r2SCAN on HSE06 geometries predicts that a defect pair of a substitutional Ca impurity at the Al site and a substitutional Mg impurity at the Al site in α-Al2O3 [R-3c] (charge -1, spin 1/2, about C1 symmetry, nucleus: O with 4 Al at 1.86 to 1.98 Å, 4.93 Å from the atom with the most spin) (remark: in a test radical the isotropic part was over 25% off the all-electron value) has an isotropic ¹⁷O hyperfine coupling a of -4.42 MHz and an axial ¹⁷O hyperfine coupling b (A∥ = a + 2b) of -4.06 MHz.
PBEsol on HSE06 geometries gives Mg on Hf's site next to Si on Hf's site in monoclinic HfO2 [P21/c] (charge -1, spin 1/2, about C1 symmetry, nucleus: O with 1 O at 2.08 Å and 3 Hf at 2.09 to 2.15 Å, 2.08 Å from the atom with the most spin) (remark: this charge is never the stable one) an isotropic ¹⁷O hyperfine coupling a of -57.2 MHz, an axial ¹⁷O hyperfine coupling b (A∥ = a + 2b) of -67.5 MHz, a quadrupole coupling eQVzz/h of ¹⁷O of -5.23 MHz and a net spin on the atom (in its Voronoi cell) of 0.421 electrons.